Computed values

Task: estimate the r2SCAN+rVV10 shifted to the HSE06 gap result for BCl3 (P63/m).
Answer: long-wavelength refractive index 1.66, high-frequency dielectric constant ε∞ 2.77, n(589 nm) 1.68, double refraction at long wavelengths 0.185, optical anisotropy Δn (589 nm) 0.198 and Abbe value 46